When the (001) surface plane of C54-TiSi2 (4.3 Å film) is calculated with PBE, the mean distance to the closest neighbouring atom is 2.486 Å, the extent of the slab's atomic coordinates along the surface normal is 2.229 Å and the minimum atomic pair distance r_min is 2.452 Å. When the (11-20) surface plane of hexagonal Cs2GeCS [P-6m2, #187] (3.6 Å film) is calculated with PBEsol (remark: doubtful: the cells may differ in a second way, such as a distortion that only some of them made, so their differences needn't come from the stated change), the mean distance to the closest neighbouring atom is 2.726 Å, the extent of the slab's atomic coordinates along the surface normal is 2.839 Å and the minimum atomic pair distance r_min is 1.786 Å. When the (100) surface plane of tetragonal FeNi2 [I4/mmm, #139] (3.8 Å film) is calculated with PBE, the mean distance to the closest neighbouring atom is 2.377 Å, the extent of the slab's atomic coordinates along the surface normal is 2.362 Å and the minimum atomic pair distance r_min is 2.281 Å. When the (100) surface plane of tetragonal Ir2NiSi6 [I4/mmm, #139] (7.9 Å film) is calculated with PBEsol, the mean distance to the closest neighbouring atom is 2.357 Å, the extent of the slab's atomic coordinates along the surface normal is 5.976 Å and the minimum atomic pair distance r_min is 2.297 Å. We ran PBEsol on the (100) surface plane of tetragonal NaAlSi [P4/nmm, #129] (4.1 Å film) and found that its mean distance to the closest neighbouring atom is 2.593 Å, its extent of the slab's atomic coordinates along the surface normal is 2.257 Å and its minimum atomic pair distance r_min is 2.438 Å. When the (11-20) surface of YAgF4 [R-3m] (7.9 Å film) is calculated with PBE, the mean distance to the closest neighbouring atom is 2.229 Å, the extent of the slab's atomic coordinates along the surface normal is 6.143 Å and the minimum atomic pair distance r_min is 2.156 Å. When the (110) surface of InAlGaAs3 [C2221] (5.5 Å film) is calculated with PBEsol, the mean distance to the closest neighbouring atom is 2.457 Å, the extent of the slab's atomic coordinates along the surface normal is 4.229 Å and the minimum atomic pair distance r_min is 2.410 Å. We ran PBEsol on the (010) surface plane of monoclinic ordered GeS0.5Se0.5 [Cm, #8] (5.8 Å film) and found that its mean distance to the closest neighbouring atom is 2.403 Å, its extent of the slab's atomic coordinates along the surface normal is 3.790 Å and its minimum atomic pair distance r_min is 2.224 Å. We ran PBE+D3(BJ) on a sheet of InSbTe3 [R3m] (1 layer) and found that its mean distance to the closest neighbouring atom is 2.975 Å, its thickness between the outermost atoms is 7.133 Å and its lattice constant a is 4.250 Å. We ran PBEsol on the (100) surface plane of monoclinic PdNiSi2 [P21, #4] (13.4 Å film) and found that its mean distance to the closest neighbouring atom is 2.358 Å, its extent of the slab's atomic coordinates along the surface normal is 12.53 Å and its minimum atomic pair distance r_min is 2.304 Å. When the (100) surface of TaWMo [Fmm2] (8.0 Å film) is calculated with PBE, the mean distance to the closest neighbouring atom is 2.629 Å, the extent of the slab's atomic coordinates along the surface normal is 6.411 Å and the minimum atomic pair distance r_min is 2.558 Å. When the (110) surface plane of cubic PtInGa [F-43m, #216] (8.7 Å film) is calculated with PBEsol, the mean distance to the closest neighbouring atom is 2.588 Å, the extent of the slab's atomic coordinates along the surface normal is 6.992 Å and the minimum atomic pair distance r_min is 2.517 Å. We ran PBEsol on the (110) surface plane of orthorhombic NiCuZn2 [Pmmm, #47] (8.4 Å film) and found that its mean distance to the closest neighbouring atom is 2.490 Å, its extent of the slab's atomic coordinates along the surface normal is 6.553 Å and its minimum atomic pair distance r_min is 2.438 Å. When the (11-20) surface plane of wurtzite CdS [P63mc, #186] (10.3 Å film) is calculated with r²SCAN, the mean distance to the closest neighbouring atom is 2.498 Å, the extent of the slab's atomic coordinates along the surface normal is 8.582 Å and the minimum atomic pair distance r_min is 2.449 Å. When the (10-10) surface plane of hexagonal NbCu [P63/mmc, #194] (6.9 Å film) is calculated with PBEsol, the mean distance to the closest neighbouring atom is 2.359 Å, the extent of the slab's atomic coordinates along the surface normal is 4.569 Å and the minimum atomic pair distance r_min is 2.227 Å. We ran PBEsol on the (010) surface plane of monoclinic ordered Sc0.75Al0.25N [C2/m, #12] (7.7 Å film) and found that its mean distance to the closest neighbouring atom is 2.034 Å, its extent of the slab's atomic coordinates along the surface normal is 6.114 Å and its minimum atomic pair distance r_min is 1.879 Å. We ran PBE+D3(BJ) on a sheet of La2PI2 [P-3m1] (1 layer) and found that its mean distance to the closest neighbouring atom is 3.076 Å, its thickness between the outermost atoms is 7.498 Å and its lattice constant a is 4.279 Å. We ran PBE on the (10-10) surface plane of hexagonal InP [P63/mmc, #194] (13.4 Å film) and found that its mean distance to the closest neighbouring atom is 2.759 Å, its extent of the slab's atomic coordinates along the surface normal is 12.46 Å and its minimum atomic pair distance r_min is 2.748 Å. We ran PBEsol on the (110) surface plane of orthorhombic Co3Fe2Ni [Pmm2, #25] (4.0 Å film) and found that its mean distance to the closest neighbouring atom is 2.364 Å, its extent of the slab's atomic coordinates along the surface normal is 2.157 Å and its minimum atomic pair distance r_min is 2.331 Å. When the (010) surface plane of monoclinic ordered Ge0.5Si0.5O2 [P21/c, #14] (4.4 Å film) is calculated with PBE, the mean distance to the closest neighbouring atom is 1.752 Å, the extent of the slab's atomic coordinates along the surface normal is 4.061 Å and the minimum atomic pair distance r_min is 1.711 Å. We ran PBEsol on the (11-20) surface plane of WC-type CrC [P-6m2, #187] (8.0 Å film) (remark: doubtful) and found that its mean distance to the closest neighbouring atom is 1.958 Å, its extent of the slab's atomic coordinates along the surface normal is 6.515 Å and its minimum atomic pair distance r_min is 1.871 Å. We ran PBE on the (11-20) surface plane of rhombohedral GeC [R-3m, #166] (13.0 Å film) and found that its mean distance to the closest neighbouring atom is 1.750 Å, its extent of the slab's atomic coordinates along the surface normal is 11.83 Å and its minimum atomic pair distance r_min is 1.328 Å. We ran PBE on the (11-20) surface plane of hexagonal MoP (8.1 Å film) and found that its mean distance to the closest neighbouring atom is 2.422 Å, its extent of the slab's atomic coordinates along the surface normal is 6.753 Å and its minimum atomic pair distance r_min is 2.390 Å. We ran PBEsol on the (11-20) surface of RuCoCu2 [P3m1] (7.7 Å film) and found that its mean distance to the closest neighbouring atom is 2.424 Å, its extent of the slab's atomic coordinates along the surface normal is 6.361 Å and its minimum atomic pair distance r_min is 2.351 Å.